First-principles data

Within r2SCAN+rVV10, hydroxylated monoclinic HfO2(-111) with 2.3 × 10¹⁴ terminal and 2.3 × 10¹⁴ bridging OH cm⁻², after adsorbing 6.1 × 10¹⁴ HCl cm⁻² (lateral cell area of 1.31 nm²) (remark: from a provisional projection) is found to have an arithmetic mean of the Cl-Hf ICOHP over added Cl atoms bonded to 1 Hf of -3.68 eV and a mean Cl-Hf bond order (ICOBI) for added Cl bonded to 1 Hf of 0.56.